PBEsol predicts that wurtzite Al0.67Sc0.33N with Ga on 8.33% of the cation sites ((0001) film at +3% biaxial strain, one quasi-random Al28Sc16Ga4N48 cell) (remark: not checked against measurements) has an ε⊥(0) relative to c at fixed strain of 10.67 and a static k value along c at fixed strain of 18.42. LDA gives wurtzite ZnO doped with 25% Mg on the cation sites, with the dopants aligned in continuous columns along the c axis (σ = 0, Zn36Mg12O48 supercell) (remark: not checked against measurements) an ε⊥(0) relative to c at fixed strain of 7.93 and a static k value along c at fixed strain of 8.77. r2SCAN predicts that wurtzite-type AlN with magnesium substituted on 6.25% and tungsten on 2.08% of the cation sites (stress-free, Al44Mg3WN48 SQS supercell, one configuration) has an ε⊥(0) relative to c at fixed strain of 8.13 and a static k value along c at fixed strain of 9.92. PBEsol gives wurtzite-type GaN with magnesium substituted on 8.33% and zirconium on 8.33% of the cation sites (stress-free, Ga40Mg4Zr4N48 SQS supercell, one configuration) (remark: not checked against measurements) an ε⊥(0) relative to c at fixed strain of 10.77 and a static k value along c at fixed strain of 13.15. PBEsol predicts that wurtzite ZnO alloyed with Ca at 25% of the cation sites ((0001) film, 0% biaxial strain, one Zn36Ca12O48 SQS) (remark: not checked against measurements) has an ε⊥(0) relative to c at fixed strain of 9.07 and a static k value along c at fixed strain of 11.02. r2SCAN gives wurtzite Al0.75Sc0.25N with Zr on 6.25% of the cation sites and compensating vacancies on 2.08% of the cation sites ((0001) film at 0% biaxial strain, one quasi-random Al32Sc12Zr3N48 cell) (remark: not checked against measurements) an ε⊥(0) relative to c at fixed strain of 9.68 and a static k value along c at fixed strain of 15.19. HSE06 predicts that wurtzite-type Al0.67Sc0.33N with magnesium substituted on 4.17% and titanium on 4.17% of the cation sites (stress-free, Al28Sc16Ti2Mg2N48 SQS supercell, one configuration) has an ε⊥(0) relative to c at fixed strain of 9.53 and a static k value along c at fixed strain of 13.61. PBEsol predicts that wurtzite GaN with La on 16.7% of the cation sites ((0001) film at -1% biaxial strain, one quasi-random Ga40La8N48 cell) (remark: not checked against measurements) has an ε⊥(0) relative to c at fixed strain of 13.24 and a static k value along c at fixed strain of 15.20. PBEsol gives wurtzite GaN with La on 33.3% of the cation sites (stress-free, one quasi-random Ga32La16N48 cell) (remark: not checked against measurements) an ε⊥(0) relative to c at fixed strain of 18.52 and a static k value along c at fixed strain of 20.97. r2SCAN+rVV10 predicts that Be-substituted wurtzite Al0.75Sc0.25N, 12.5% on cation sites, with 4.17% of N sites vacant to compensate (stress-free, Al30Sc12Be6N46 SQS supercell, one configuration) has an ε⊥(0) relative to c at fixed strain of 9.58 and a static k value along c at fixed strain of 15.23. r2SCAN+rVV10 predicts that wurtzite Al0.67Sc0.33N with Mg on 8.33% of the cation sites and Si on 8.33% of the cation sites (stress-free, one quasi-random Al24Sc16Si4Mg4N48 cell) has an ε⊥(0) relative to c at fixed strain of 9.61 and a static k value along c at fixed strain of 13.38. LDA predicts that wurtzite-type AlN with zinc substituted on 8.33% and zirconium on 8.33% of the cation sites ((0001) film, -3% biaxial strain, one Al40Zn4Zr4N48 SQS) (remark: not checked against measurements) has an ε⊥(0) relative to c at fixed strain of 8.94 and a static k value along c at fixed strain of 11.33. LDA predicts that wurtzite-type AlN with magnesium substituted on 12.5% and hafnium on 12.5% of the cation sites (stress-free, Al36Mg6Hf6N48 SQS supercell, one configuration) has an ε⊥(0) relative to c at fixed strain of 8.97 and a static k value along c at fixed strain of 12.70. PBEsol predicts that wz-AlN with Hf and compensating vacancies on 6.25% and 2.08% of the cation lattice sites, respectively ((0001) film, -3% biaxial strain, one Al44Hf3N48 SQS) (remark: not checked against measurements) has an ε⊥(0) relative to c at fixed strain of 8.54 and a static k value along c at fixed strain of 10.14. r2SCAN+rVV10 predicts that wurtzite-type ZnO with sodium substituted on 4.17% and gallium on 4.17% of the cation sites (stress-free, Zn44Na2Ga2O48 SQS supercell, one configuration) (remark: not checked against measurements) has an ε⊥(0) relative to c at fixed strain of 8.59 and a static k value along c at fixed strain of 9.44. HSE06 predicts that wurtzite-type AlN with indium substituted on 8.33% and lutetium on 8.33% of the cation sites (stress-free, Al40In4Lu4N48 SQS supercell, one configuration) has an ε⊥(0) relative to c at fixed strain of 8.43 and a static k value along c at fixed strain of 10.13. r2SCAN+rVV10 predicts that wurtzite-type AlN with beryllium substituted on 16.7% and tin on 16.7% of the cation sites (stress-free, Al32Be8Sn8N48 SQS supercell, one configuration) has an ε⊥(0) relative to c at fixed strain of 9.42 and a static k value along c at fixed strain of 11.05. PBEsol predicts that wurtzite GaN alloyed with B at 8.33% of the cation sites ((0001) film, -2% biaxial strain, one Ga44B4N48 SQS) (remark: not checked against measurements) has an ε⊥(0) relative to c at fixed strain of 9.66 and a static k value along c at fixed strain of 11.30. r2SCAN gives wurtzite AlN with Zn on 16.7% of the cation sites and Hf on 16.7% of the cation sites ((0001) film at +2% biaxial strain, one quasi-random Al32Zn8Hf8N48 cell) (remark: not checked against measurements) an ε⊥(0) relative to c at fixed strain of 9.90 and a static k value along c at fixed strain of 14.10. LDA gives wurtzite AlN alloyed with Lu at 33.3% of the cation sites ((0001) film, +2% biaxial strain, one Al32Lu16N48 SQS) (remark: not checked against measurements) an ε⊥(0) relative to c at fixed strain of 9.95 and a static k value along c at fixed strain of 14.19. r2SCAN gives wurtzite-type GaN with beryllium substituted on 16.7% and zirconium on 16.7% of the cation sites (stress-free, Ga32Be8Zr8N48 SQS supercell, one configuration) (remark: not checked against measurements) an ε⊥(0) relative to c at fixed strain of 11.75 and a static k value along c at fixed strain of 16.15. HSE06 predicts that Zn-substituted wurtzite AlN, 12.5% on cation sites, with 4.17% of N sites vacant to compensate (stress-free, Al42Zn6N46 SQS supercell, one configuration) has an ε⊥(0) relative to c at fixed strain of 7.82 and a static k value along c at fixed strain of 9.37. LDA gives wurtzite GaN alloyed with Sc at 45.8% of the cation sites (stress-free, Ga26Sc22N48 SQS supercell, one configuration) (remark: not checked against measurements) an ε⊥(0) relative to c at fixed strain of 11.32 and a static k value along c at fixed strain of 14.94. HSE06 predicts that wurtzite Al0.83Sc0.17N with Gd on 2.08% of the cation sites (stress-free, one quasi-random Al39Sc8GdN48 cell) has an ε⊥(0) relative to c at fixed strain of 8.70 and a static k value along c at fixed strain of 10.95.